DFT results

Formula  System  Functional  Average N–Ti bond length over 3 bonds to the defect N [Å]  Average F–Ti bond length over 2 bonds to the defect F [Å]
anatase TiO2  N atom occupying an O lattice site next to a F atom occupying an O lattice site (N_O–F_O), q = 0, point group Cs  HSE06 at r2SCAN's lattice  1.898  2.066